Computed values

Calculations on Ba4Ga4SnSe12 [P-421c] with r²SCAN+rVV10 yield a hole effective mass m<sub>h</sub>* in the (001) plane of 4.8 mₑ and a m<sub>h</sub>* along c of 3.1 mₑ.

Calculations on tetragonal Sc<sub>2</sub>Ba<sub>3</sub>O<sub>5</sub>Te [P4/mmm] with r²SCAN yield a hole effective mass m<sub>h</sub>* in the (001) plane of 0.53 mₑ.

With r²SCAN+rVV10, we obtain for monoclinic C<sub>11</sub>H<sub>21</sub>NO<sub>7</sub> [P2<sub>1</sub>] a hole mass along the a-axis of 13 mₑ and a hole mass along the b-axis of 14 mₑ.

Calculations on monoclinic GaBi<sub>2</sub>S<sub>4</sub>Cl [C2/m] with r²SCAN+rVV10 yield a hole mass 4° off [101] of 0.58 mₑ, a hole mass along the b-axis of 0.64 mₑ and a hole mass 16° off [10−1] of 4.8 mₑ.

Calculations on CsGd(CO3)2 [P-1] with r²SCAN yield a hole mass 7° off [011] of 12 mₑ and an effective mass of holes at 23° to the bc-plane normal of 50 mₑ.

With r²SCAN+rVV10, we obtain for trigonal Nb<sub>3</sub>SBrCl<sub>6</sub> [P3m1] a hole effective mass m<sub>h</sub>* in the (001) plane of 7.5 mₑ and a m<sub>h</sub>* along c of 8.9 mₑ.

Calculations on orthorhombic UCdPb<sub>2</sub>O<sub>8</sub> [Cmmm] with r²SCAN yield a hole mass along the b-axis of 1.1 mₑ, a m<sub>h</sub>* along c of 1.6 mₑ and a hole mass along the a-axis of 3.6 mₑ.

With r²SCAN+rVV10, we obtain for rhombohedral MgNa<sub>3</sub>Rb<sub>3</sub>Br<sub>8</sub> [R-3m] a hole effective mass m<sub>h</sub>* in the (001) plane of 3.6 mₑ and a m<sub>h</sub>* along c of 7.9 mₑ.

Calculations on RaTc2O8 [C2/m] with r²SCAN yield an effective mass of holes at 3° to the a-axis of 1.7 mₑ, a hole mass 3° off the ab-plane normal of 4.6 mₑ and a hole mass along the b-axis of 32 mₑ.

With r²SCAN, we obtain for rhombohedral Zr<sub>3</sub>Tl<sub>3</sub>LiS<sub>8</sub> [R-3m] a hole effective mass m<sub>h</sub>* in the (001) plane of 1.1 mₑ and a m<sub>h</sub>* along c of 0.18 mₑ.

With r²SCAN, we obtain for Am2O2(CO3) [Cmcm] a m<sub>h</sub>* along c of 3.3 mₑ, a hole mass along the b-axis of 11 mₑ and a hole mass along the a-axis of 12 mₑ.

Calculations on orthorhombic Pb<sub>3</sub>Li<sub>14</sub>Rb<sub>2</sub>O<sub>14</sub> [Immm] with r²SCAN yield a hole mass along the a-axis of 2.3 mₑ, a m<sub>h</sub>* along c of 5.5 mₑ and a hole mass along the b-axis of 8.1 mₑ.

With r²SCAN+rVV10, we obtain for C17H19NO2S [Cc] a hole band mass in a direction inclined at 13° to [001] of 47 mₑ.

Calculations on trigonal CuNiCsH<sub>6</sub> [P312] with r²SCAN yield a hole effective mass m<sub>h</sub>* in the (001) plane of 0.57 mₑ and a m<sub>h</sub>* along c of 9.2 mₑ.

Calculations on rhombohedral ReMnF<sub>6</sub> [R-3] with r²SCAN+U yield a hole effective mass m<sub>h</sub>* in the (001) plane of 30 mₑ and a m<sub>h</sub>* along c of 12 mₑ.

With r²SCAN, we obtain for orthorhombic NpAgTlS<sub>3</sub> [Cmcm] a m<sub>h</sub>* along c of 1.2 mₑ, a hole mass along the b-axis of 3.9 mₑ and a hole mass along the a-axis of 4.3 mₑ.

With r²SCAN, we obtain for monoclinic ZrNa<sub>2</sub>TeS<sub>2</sub> [C2/m] a hole mass 3° off [101] of 0.25 mₑ, a hole mass along the b-axis of 1.1 mₑ and a hole mass 2° off [10−1] of 1.6 mₑ.

With r²SCAN+rVV10, we obtain for tetragonal PdAgCs<sub>2</sub>Cl<sub>5</sub> [P4/mmm] a hole effective mass m<sub>h</sub>* in the (001) plane of 0.46 mₑ and a m<sub>h</sub>* along c of 0.67 mₑ.

With r²SCAN+rVV10, we obtain for monoclinic ordered Sn<sub>0.5</sub>Ge<sub>0.5</sub>S [P2<sub>1</sub>/m] a hole mass along the b-axis of 0.41 mₑ, an effective mass of holes in the [101] direction of 0.76 mₑ and an effective mass of holes at 22° to the a-axis of 1.1 mₑ.

With r²SCAN+rVV10, we obtain for monoclinic HoTl<sub>3</sub>Sb<sub>2</sub>Se<sub>6</sub> [C2/m] a hole mass 9° off [10−1] of 0.81 mₑ, a hole mass along the b-axis of 1.1 mₑ and a hole mass 15° off [101] of 1.2 mₑ.

Calculations on orthorhombic CrNiRb<sub>2</sub>S<sub>4</sub> [Fddd] with r²SCAN+rVV10 yield a hole mass along the a-axis of 1.1 mₑ, a hole mass along the b-axis of 1.9 mₑ and a m<sub>h</sub>* along c of 13 mₑ.

Calculations on triclinic C<sub>6</sub>H<sub>8</sub>N<sub>10</sub>S<sub>2</sub>Zn [P-1] with r²SCAN+rVV10 yield a hole mass 11° off [1−11] of 5.6 mₑ and an effective mass of holes at 19° to the a-axis of 26 mₑ.

Calculations on TlGeClF6 [P1] with r²SCAN yield an effective mass of holes at 16° to the bc-plane normal of 9.8 mₑ and a hole mass 14° off [011] of 22 mₑ.

With r²SCAN, we obtain for trigonal MnMg<sub>2</sub>CaH<sub>8</sub> [P-3m1] a hole effective mass m<sub>h</sub>* in the (001) plane of 2.7 mₑ.